Simulation summary

When VSbSe3 (Pnma) is calculated with r2SCAN+rVV10, the mass-specific isochoric heat capacity at 298 K is 0.288 kJ/(kg K).
We ran r2SCAN on Y₂P₄O₁₃ (C222₁, no. 20) and found that its mass-specific isochoric heat capacity at 298 K is 0.594 kJ/(kg K).
When Cs₃Ho₂Br₉ (R3̄c, no. 167) is calculated with r2SCAN+rVV10, the mass-specific isochoric heat capacity at 298 K is 0.236 kJ/(kg K).
When rock-salt YN (Fm-3m) is calculated with r2SCAN, the mass-specific isochoric heat capacity at 298 K is 0.402 kJ/(kg K).
We ran r2SCAN+rVV10 on CuGaTeSe (I212121) and found that its mass-specific isochoric heat capacity at 298 K is 0.280 kJ/(kg K).
We ran r2SCAN on BeGeN₂ (Pna2₁, no. 33) and found that its mass-specific isochoric heat capacity at 298 K is 0.528 kJ/(kg K).
When CaCu2O4 (I41/a) is calculated with r2SCAN, the mass-specific isochoric heat capacity at 298 K is 0.566 kJ/(kg K).
When CuPt-ordered In2AsP (R3m) is calculated with r2SCAN+rVV10, the mass-specific isochoric heat capacity at 298 K is 0.276 kJ/(kg K).
We ran r2SCAN on Ba₂Zn₂AsPO (Cm, no. 8) and found that its mass-specific isochoric heat capacity at 298 K is 0.311 kJ/(kg K).
We ran r2SCAN+U on MgNiP₂O₇ (C2, no. 5) and found that its mass-specific isochoric heat capacity at 298 K is 0.691 kJ/(kg K).
We ran r2SCAN on K₂PdF₄ (potassium tetrafluoropalladate(II)) (C2/m, no. 12) and found that its mass-specific isochoric heat capacity at 298 K is 0.594 kJ/(kg K).
When Cs₂SrCd₂Te₄ (C2/m, no. 12) is calculated with r2SCAN+rVV10, the mass-specific isochoric heat capacity at 298 K is 0.203 kJ/(kg K).
When Sr2MgAs2 (Cmc21) is calculated with r2SCAN+rVV10, the mass-specific isochoric heat capacity at 298 K is 0.340 kJ/(kg K).
We ran r2SCAN+rVV10 on SiF₄ (silicon tetrafluoride) (I4̄3m, no. 217) and found that its mass-specific isochoric heat capacity at 298 K is 0.868 kJ/(kg K).
We ran r2SCAN on LiRhF6 (R-3) and found that its mass-specific isochoric heat capacity at 298 K is 0.723 kJ/(kg K).
When K₂LiMnO₄ (C2/m, no. 12) is calculated with r2SCAN+U, the mass-specific isochoric heat capacity at 298 K is 0.774 kJ/(kg K).
When Sb₂F₇ (P2₁/m, no. 11) is calculated with r2SCAN+rVV10, the mass-specific isochoric heat capacity at 298 K is 0.504 kJ/(kg K).
When β-bismuth monoiodide (C2/m, no. 12) is calculated with r2SCAN+rVV10, the mass-specific isochoric heat capacity at 298 K is 0.147 kJ/(kg K).
When olivine-type NaEuGeO₄ is calculated with r2SCAN, the mass-specific isochoric heat capacity at 298 K is 0.442 kJ/(kg K).
We ran r2SCAN+U on CsCoCl₃·2H₂O (Pcca, no. 54) and found that its mass-specific isochoric heat capacity at 298 K is 0.564 kJ/(kg K).
We ran r2SCAN on Pb₃ZrTi₂O₉ (Pmm2, no. 25) and found that its mass-specific isochoric heat capacity at 298 K is 0.321 kJ/(kg K).
We ran r2SCAN on CsNdO2 (P63/mmc) and found that its mass-specific isochoric heat capacity at 298 K is 0.290 kJ/(kg K).
When BiScTe₃ (R3m, no. 160) is calculated with r2SCAN+rVV10, the mass-specific isochoric heat capacity at 298 K is 0.191 kJ/(kg K).
When SrGeN₂ (C2/c, no. 15) is calculated with r2SCAN, the mass-specific isochoric heat capacity at 298 K is 0.404 kJ/(kg K).